DFT results

VIrSn in F$\bar{4}$3m | DFT-HSE06 | computed energy band gap: 1.25 eV
RbKSe$_3$ in Cmc2$_1$ | DFT-HSE06 | computed energy band gap: 1.61 eV